DFT results

wurtzite GaN, Si–Zn complex (Si_Ga–Zn_Ga), charge 0, C1 symmetry, local vibrational mode: the 3rd highest of 8, mainly a stretch of N-Si / r2SCAN meta-GGA (remark: may lie within the host's longitudinal optical band) / harmonic vibrational frequency shift on substituting ³⁰Si for the defect's ²⁸Si -2.2 cm⁻¹ / Δω_harm (¹⁴N → ¹⁵N at an N site 1.78 Å from the defect Si) -14.4 cm⁻¹